First-principles data

With r²SCAN-D4/SMD//B3LYP-D4, we obtain for the Si–H oxidation reaction between Si(OH)F2-H and H2O2 in water (stepwise oxidation mechanism, 3 additional explicit waters, etchant concentration 1 mol/L) (remark: this method missed its lab check; in ωB97M-V/SMD it lies below a neighboring minimum, so is no barrier from that side) a Gibbs free energy of the first transition state (Si-O bond formation and H transfer) relative to the separated reactants at 25 °C of 31.6 kJ mol⁻¹.

Calculations on the aqueous cleavage of the B-N bond of B(OH)2-NHB(NH2)2 (a cluster model of boron nitride) by water (helped by H3PO4) (extra explicit waters: 3, etchant: 1 M, mechanism: associative) with PBE0-D3(BJ)/SMD//B3LYP-D4 (remark: this method missed its lab check) yield a ΔG‡ at 25 °C (maximum rise in G from the reactants or any prior minimum) of 49.3 kJ mol⁻¹ and a log10 of the Eyring rate constant per bond (s⁻¹) at 25 °C and 1 M etchant of 4.2.

Calculations on a freestanding anatase (I41/amd) TiO2 (112) slab with 6 cation layers (each face losing 1 O per 29 Å² and gaining 2 F for every O lost) with HSE06 on r²SCAN+rVV10 geometries (remark: not checked against measurements) yield a surface energy σ (mean of both faces, relative to the crystal and free HF and H2O at 0 K) of 0.07 J m⁻², a ΔE per O → 2 F exchange vs. the bare slab (HF in, H2O out, negative if favorable) of -1.466 eV, a magnitude of the vacuum-level offset between the two faces of 0.01 eV and a Δ(E_vac − E_VBM) relative to the bare film (bulk VBM, mean of the two faces) of 0.65 eV.

With HSE06-D3(BJ)//r²SCAN+rVV10 with a CCSD(T) cluster correction, we obtain for the etch step (*O)3Si(NH2) + HF(g) + NH3(g) → (*O)2SiF(NH2) + *OH + NH3(g) (HF breaking the Si-O back bond, with NH3 as the proton's relay) on α-cristobalite SiO2(101) with 4.9 NH2 per nm² (supercell cross-section 1.63 nm²) (remark: r2SCAN+rVV10 missed its lab check on barriers; a better way to the gas may need less; the surface is metastable, as it has a lower form) a maximum energy increase from any state to any later state along the reaction path, counting desorption of 1.25 eV.

Calculations on the reaction CH3C* → CH3* + C* on Si-terminated CoSi2(111) with optB88-vdW//rev-vdW-DF2 (remark: not checked against measurements; the surface itself rearranges) yield a surface reaction energy ΔE, each adsorbate in its own cell of 0.52 eV.

With r²SCAN+rVV10, we obtain for the reaction AsH3(g) → AsH2* + H* (dissociative adsorption; AsH2 goes to the Ga atom and H to the P atom) at two bonded surface atoms (bare Ga and bare P) on pristine (110) facet of GaP (slab area 1.25 nm² per cell) (remark: charges from the smooth valence density) a total Bader charge of the atoms that came from the gas (at the transition state) of -0.04 e and a total Bader charge of the atoms that came from the gas (with the products adsorbed) of -0.62 e.

Calculations on vacancy-mediated migration of Cu in NbB2 [P6/mmm, #191] (on the Nb sublattice, in a pair with one Nb vacancy) with r2SCAN meta-GGA yield a copper Bader net charge in the minimum-energy state of 0.32 e, a magnetic moment of Cu in the lowest-energy state of 0.0 μ_B, a defect-induced volume change upon relaxation, lowest-energy state of -4.2 Å^3 and a d_min(Cu-B) in the lowest-energy configuration of 2.02 Å.

With ωB97M-V/SMD//B3LYP-D4, we obtain for HF attack on a GeH(SiH3)2-SiH3 cluster representing SiGe with Ge–Si bond rupture in aqueous medium (direct mechanism with no adduct intermediate, 3 additional explicit waters, etchant concentration 1 mol/L) (remark: this method missed its lab check) an electronic energy of the reactant complex relative to the isolated reactants of -18.8 kJ mol⁻¹, an electronic energy of the transition state relative to the separated reactants (Ge-F forms, Ge-Si breaks and 4 H transfers) of 143.0 kJ/mol and an electronic energy change from the isolated reactants to the product complex of -17.4 kJ mol⁻¹.

With DFT (PBEsol), we obtain for the Ru (20-21) surface [P6_3/mmc, #194] (miscut from (10-11), no reconstruction, short first interlayer spacing on the terrace, second-lowest-energy step-edge termination (PBEsol), minimum coordination number 6 at Ru) (remark: not checked against measurements) a surface energy σ of 3.82 J m⁻².

Calculations on butylphosphonic acid adsorbed on bare cubic TaN(100), distorted (simulation cell cross-section 1.54 nm²) with transition-state theory on optB88-vdW//r²SCAN+rVV10 (remark: not checked against measurements; a structure isn't fully relaxed; its electronic state is in doubt; the adsorbed molecule has all but reacted; the ideal slab's distortion is peculiar to this cell) yield an Arrhenius desorption activation energy of the intact molecule at 250 °C of 2.45 eV, a common logarithm of k_des in s⁻¹ for the molecularly adsorbed species leaving intact at 150 °C of -8.6, a common logarithm of k_des in s⁻¹ for the molecularly adsorbed species leaving intact at 250 °C of -3.0, a common logarithm of k_des in s⁻¹ for the molecularly adsorbed species leaving intact at 350 °C of 0.8 and a common logarithm of k_des in s⁻¹ for the molecularly adsorbed species leaving intact at 450 °C of 3.5.

With HSE06-D3(BJ)//r²SCAN+rVV10, we obtain for the reaction [C2H3O2]* + HfI4 → I* + [C2H3O2]HfI3 at a full inhibitor layer of acetic acid (bound by AcOH + NH2* → C2H3O2* + NH3; 4.3 per nm²) on amorphous Si3N4 with surface densities of 4.3 NH2 and 4.3 NH per nm² (simulation cell cross-section 1.16 nm²) (remark: not checked against measurements; its edge-sharing tetrahedra may be unusually reactive; one patch of a glass that a learned potential made; the slab has a lower form) a transition-state level, with the zero of energy at the separated reactants of 1.24 eV, an activation barrier from the adsorbed state of 2.85 eV, a ΔE, separated reactants → adsorbed products of -0.05 eV and a reaction energy to the fully separated products, referenced to the separated reactants of 0.24 eV.

With DD-PBE0 on HSE06 geometries, we obtain for a vacancy of O next to a vacancy of O in hexagonal La2O3 [P-3m1] (charge -2, spin 1, on the O site with 6 La at a mean 2.73 Å and the O site with 4 La at a mean 2.39 Å, about Cs symmetry) an integrated spin density summed over all La sites of 1.32 electrons and an integrated spin density summed over all O sites of 0.68 electrons.

With HISS, we obtain for the Pd_Zn defect in wurtzite ZnO (N↑ − N↓ equivalent to 3 μB at q = +1 and 2 μB at q = 0) (remark: this method missed its lab check) a (+1/0) CTL above the VBM of 1.37 eV and a (+1/0) CTL below the CBM of 2.09 eV.

Calculations on the mean line of the regular O atoms 3 to 5.5 Å from the metal in the monoclinic HfO2(001) in a stack of Ti3AlC(001)/m-HfO2(001)/Ti3AlC(001) stack with PBEsol ΔSCF on r²SCAN geometries (remark: one small model of the interface; the oxide's binding energies are probably too high) yield an O 1s CEBE (zero at E_F, scale calibrated to one measured line) of 531.76 eV.

Calculations on rutile-structured TiO2 with Ti-site co-substitution of 1 In and 1 V per 8-f.u. supercell (energetically most favorable arrangement found, stress-free (P1), referred to the ideal rutile cell with a ≤ b) with PBEsol on r²SCAN+rVV10 geometries (remark: not checked against measurements) yield an average a-axis dynamical effective charge of indium of 3.40 e, an average Born dynamical charge of In along b of 3.65 e, a mean Born effective charge Z*_cc of In of 4.45 e, an average a-axis dynamical effective charge of oxygen of -2.69 e, an average Born dynamical charge of O along b of -2.66 e and a mean Born effective charge Z*_cc of O of -3.32 e.

With r2SCAN meta-GGA, we obtain for the O_C–V_C complex in 4H-SiC (4H polytype, charge 0, on the C site with 4 Si at 1.89 Å and the C site with 4 Si at 1.88 to 1.90 Å, atom: Si with 2 C at 2.16 to 2.17 Å and 3 Si at 2.30 to 2.42 Å, 1.0 Å from the defect) (remark: the vacancy's electrons may be shared out unevenly) a Si Bader charge q (ground state) of 1.21 e and a Bader charge difference Δq of Si (defective minus pristine crystal) of -1.52 e.

Calculations on an isolated pair of neutral Be and Cd atoms (lowest electronic state found, relative to the separate atoms) with scalar-relativistic r²SCAN (remark: not checked against measurements) yield an interatomic potential at 0.9 Å of 59.85 eV, an interatomic potential at 1 Å of 38.67 eV, an interatomic potential at 1.1 Å of 25.81 eV, an interatomic potential at 1.2 Å of 17.67 eV, an interatomic potential at 1.3 Å of 12.31 eV and an interatomic potential at 1.4 Å of 8.656 eV.

With r²SCAN with HSE06 band edges, we obtain for the Ru_Al defect in ScAl7N8 [Cm, #8] (atomically ordered alloy, substitution at the 2a Wyckoff site, 4 neighbouring N atoms, average site–N distance 1.91 Å) (remark: less sure for a partly filled d or f shell; an unsure finite-size correction; the carriers may be the host's own; a charge may not be stable; the host's gap may be too narrow) a (+3/+2) CTL above the VBM of 0.36 eV and a (+3/+2) CTL below the CBM of 4.99 eV.

Calculations on SiF2 adsorbed on Si-terminated NiSi2(111) with detailed balance with unit sticking on r²SCAN+rVV10//rev-vdW-DF2 (remark: the same calculation in rev-vdW-DF2 missed its lab check on binding energies) yield a log10 k_des (s⁻¹) at 200 °C of -1.2, a log10 k_des (s⁻¹) at 300 °C of 1.9 and a log10 k_des (s⁻¹) at 400 °C of 4.0.

Calculations on hydroxylated bixbyite In2O3(111), with 3.4 bridging OH per nm², after replacing 2.3 OH per nm² by Br (1.78 nm² cell) with r²SCAN+rVV10 (remark: from a provisional projection) yield a mean ICOHP for Br-In pairs where the added Br binds to 2 In of -2.71 eV and an average Br–In ICOBI of added Br atoms coordinated to 2 In of 0.41.

Calculations on gaseous RhCl(NH2) (name: amidochlororhodium) with B2GP-PLYP-D3(BJ)//ωB97X-D3(BJ) (remark: not checked against measurements; a ground state's spin is unsure; spin-contaminated) yield a VIE of 9.27 eV and an electron affinity at the fixed neutral geometry of 1.81 eV.

With HSE06 on r²SCAN geometries, we obtain for an In atom (bonded to 5 O at 2.02 to 2.24 Å) in non-crystalline InGaZnO4 formed by cooling at 270 kelvin per picosecond (quenched sample no. 2, free of defects) (remark: such values missed their lab check, which had only other elements; a learned potential made the glass) a QCC C_Q for In-115 of 143 MHz.

With r2SCAN meta-GGA, we obtain for defective WZ Zn0.67Mg0.33O with an uncompensated vacancy fraction of 4.17% on the O sublattice (fully relaxed, single Zn32Mg16O46 SQS) (remark: the same calculation in r2SCAN+rVV10 missed its lab check) an ordinary component of the high-frequency dielectric tensor, E ⊥ c of 3.83 and an ε_zz^∞ (z ∥ c) of 3.94.

Calculations on gaseous MoO2H2 (name: dihydridodioxomolybdenum) with CCSD(T)//ωB97X-D3(BJ) (remark: not checked against measurements) yield a VIE of 12.09 eV, an adiabatic ionisation energy to the rearranged cation of 8.74 eV, an electron affinity at the fixed neutral geometry of 1.67 eV, an adiabatic electron affinity (AEA) of 2.28 eV and a VDE of the anion of 2.67 eV.

Calculations on interstitial P in MgO [Fm-3m] (charge +3, no free-carrier scattering, 1e20 defects/cm³) with r²SCAN + T-matrix and Boltzmann transport (remark: this method missed its lab check on dopants that give free carriers; the defect's scattering is probably a little low) yield a κ_ph at 300 K for a 20 nm phonon-boundary scattering length of 12.8 W/m·K, a κ_ph at 300 K for a 100 nm phonon-boundary scattering length of 17.9 W/m·K and a κ_ph at 300 K for a 1000 nm phonon-boundary scattering length of 23.4 W/m·K.

With transition-state theory on ωB97M-V//r²SCAN+rVV10, we obtain for the reaction Mo(CO)6 → MoC6O6* (in which its C bonds to the surface's O) on hydroxylated monoclinic ZrO2(-111), with 4.5 bridging OH per nm² (1.33 nm² cell, gas at 10 Pa) (remark: r2SCAN+rVV10 missed its lab check on sticking probabilities; the product can fall back, so it assumes a further step that takes 1 s; with estimated vibrations) a common logarithm of the net per-site reaction rate in s⁻¹ at 150 °C, competition from other reactions ignored of -8.8, a common logarithm of the net per-site reaction rate in s⁻¹ at 250 °C, competition from other reactions ignored of -9.7, a common logarithm of the net per-site reaction rate in s⁻¹ at 350 °C, competition from other reactions ignored of -10.3 and a common logarithm of the net per-site reaction rate in s⁻¹ at 450 °C, competition from other reactions ignored of -10.8.

With r²SCAN ΔSCF on r²SCAN+rVV10 geometries, we obtain for an O atom (in C7H7O; bonded to C, and to Si of the surface) of reacted benzaldehyde (turned into C7H7O (with H from the slab, on Si)) on Si(100)-(2×1), with one H on each dimer atom (coverage 0.85 per nm²) (remark: its lab check passed, but had no case like this; other products may be lower) an O 1s core-level binding energy (CLBE, from the surface's pre-adsorption vacuum level, aligned to one measured peak) of 536.29 eV.

Calculations on the Sb_W defect 5.1 Å beneath the Si-terminated surface of tetragonal WSi2(112) with r²SCAN+rVV10 on rescaled rev-vdW-DF2 geometries (remark: the same calculation in rev-vdW-DF2 missed its lab check on pure metals) yield a reaction energy of Sb-for-W substitution by SbH3 gas, with 3/2 H2(g) and solid W as by-products of 4.35 eV.

Calculations on the 180° wall between polar domains on the (10-10) plane of wurtzite Al0.667Sc0.167Y0.167N (IDB* zigzag wall, one random alloy configuration, 216-site supercell) with r²SCAN+rVV10 yield an average aluminum bond length within a domain of 1.920 Å, an average scandium bond length within a domain of 2.114 Å, an average yttrium bond length within a domain of 2.251 Å, an average aluminum bond length at the domain wall of 1.913 Å, an average scandium bond length at the domain wall of 2.125 Å and an average yttrium bond length at the domain wall of 2.254 Å.

With B2GP-PLYP-D3(BJ)//ωB97X-D3(BJ), we obtain for the gas-phase dissociation TiCp(NH2) → Ti(NH2) + Cp (remark: not checked against measurements) a BDE at 0 K of 4.51 eV.

With r²SCAN+rVV10, we obtain for Be-doped wurtzite Al0.75Sc0.25N with 18.8% cation substitution and compensating N vacancies on 6.25% of N sites (fully relaxed, single Al27Sc12Be9N45 SQS) (remark: this method missed its lab check) an electromechanical coupling coefficient k_t² of 22.5 %.

With r²SCAN+rVV10//rev-vdW-DF2, we obtain for the reaction Ti(CH3CH(CH3)O)(NH)* → Ti(CH3CH(CH3)O)* + NH* on N/Ti-terminated TiN(100) (remark: the same calculation in rev-vdW-DF2 missed its lab check) a reaction barrier measured from the adsorbed reactant of 2.81 eV.